{"compound": "YLu3Sb2Te2", "space_group": "Cm", "method": "r2SCAN", "average distance from Y to its 6 nearest neighbors [Å]": 3.085, "average distance from Lu to its 6 nearest neighbors [Å]": 3.034}
{"compound": "YAlIn2F8", "space_group": "P-1, triclinic", "method": "r2SCAN", "average distance from Y to its 6 nearest neighbors [Å]": 2.185}
{"compound": "YGaSi2O7", "space_group": "C2", "method": "r2SCAN", "average distance from Y to its 6 nearest neighbors [Å]": 2.287, "average distance from Ga to its 6 nearest neighbors [Å]": 2.009}
{"compound": "YLuSbTe", "space_group": "C2/m, monoclinic", "method": "r2SCAN", "average distance from Y to its 6 nearest neighbors [Å]": 3.090, "average distance from Lu to its 6 nearest neighbors [Å]": 3.039}